{"compound": "LiK2Rb2F5", "space_group": "C2/m", "method": "HSE06", "calculated smallest direct gap [eV]": 7.761}